Computed values

r2SCAN gives LaAgSi [P6$_3$mc] a principal component of the electric field gradient at the lanthanum site of -1.51 ×10²¹ V/m², an EFG asymmetry (La) of 0.00, an absolute value of eQV_zz/h at the lanthanum nucleus of 7.54 MHz, a highest pure quadrupole resonance frequency of lanthanum of 1.61 MHz, a principal component of the electric field gradient at the silver site of 20.2 ×10²¹ V/m² and an EFG asymmetry (Ag) of 0.00.
r2SCAN predicts that ordered Sr$_{0.5}$Ca$_{0.5}$PdIn$_2$ [Amm2] has a principal component of the electric field gradient at the strontium site of 4.65 ×10²¹ V/m², an EFG asymmetry (Sr) of 0.44, an absolute value of eQV_zz/h at the strontium nucleus of 34.3 MHz, a highest pure quadrupole resonance frequency of strontium of 5.62 MHz, a principal component of the electric field gradient at the calcium site of 2.64 ×10²¹ V/m² and an EFG asymmetry (Ca) of 0.80.
r2SCAN gives SrNi$_2$SnSb [P4/nmm] a principal component of the electric field gradient at the antimony site of 3.01 ×10²¹ V/m², an EFG asymmetry (Sb) of 0.00, an absolute value of eQV_zz/h at the antimony nucleus of 39.5 MHz and a highest pure quadrupole resonance frequency of antimony of 11.8 MHz.
r2SCAN predicts that BiGeTeO$_6$ [P$\bar{3}$1c] has a principal component of the electric field gradient at the bismuth site of -8.22 ×10²¹ V/m², an EFG asymmetry (Bi) of 0.00, an absolute value of eQV_zz/h at the bismuth nucleus of 83.8 MHz, a highest pure quadrupole resonance frequency of bismuth of 14.0 MHz, a principal component of the electric field gradient at the germanium site of 1.39 ×10²¹ V/m² and an EFG asymmetry (Ge) of 0.00.
r2SCAN+rVV10 predicts that TlBiHg2Br4 [Cm] has a principal component of the electric field gradient at the thallium site of -12.4 ×10²¹ V/m², an EFG asymmetry (Tl) of 0.36, a principal component of the electric field gradient at the bismuth site of 34.6 ×10²¹ V/m², an EFG asymmetry (Bi) of 0.47, an absolute value of eQV_zz/h at the bismuth nucleus of 353 MHz and a highest pure quadrupole resonance frequency of bismuth of 57.8 MHz.
r2SCAN gives Zr$_7$Pd$_3$ [P6$_3$mc] a principal component of the electric field gradient at the palladium site of 16.6 ×10²¹ V/m², an EFG asymmetry (Pd) of 0.30, an absolute value of eQV_zz/h at the palladium nucleus of 264 MHz and a highest pure quadrupole resonance frequency of palladium of 77.9 MHz.
r2SCAN predicts that LaCuSnSe3 [Pnma] has a principal component of the electric field gradient at the lanthanum site of 5.90 ×10²¹ V/m², an EFG asymmetry (La) of 0.88, an absolute value of eQV_zz/h at the lanthanum nucleus of 29.4 MHz, a highest pure quadrupole resonance frequency of lanthanum of 5.77 MHz, a principal component of the electric field gradient at the copper site of -1.51 ×10²¹ V/m² and an EFG asymmetry (Cu) of 0.09.
r2SCAN+U predicts that Cu$_3$TiO$_4$ [C2/m] has a principal component of the electric field gradient at the titanium site of -2.94 ×10²¹ V/m², an EFG asymmetry (Ti) of 0.65, an absolute value of eQV_zz/h at the titanium nucleus of 17.5 MHz and a highest pure quadrupole resonance frequency of titanium of 3.59 MHz.